DFT results

r2SCAN predicts that Ca3(BH4)3(BO3) [Cmc21] has a highest phonon frequency ω_max of 2496 1/cm, a highest LO phonon frequency at Γ of 2496 1/cm, a phonon band center of 930 1/cm, a TD derived from the average phonon frequency of 1784 K, a maximum phonon gap width Δω_max of 1023 1/cm and a zero-point energy of 172.9 meV atom⁻¹. r2SCAN and r2SCAN+rVV10 predicts that Ca2MgBiSb [Cmc21] (remark: signs depend on the cell's orientation) has a r23 of 3.01 pm/V, a r33 of 2.81 pm/V, a r13 of 1.33 pm/V, a r51 of -1.07 pm/V and a r42 of 1.04 pm/V.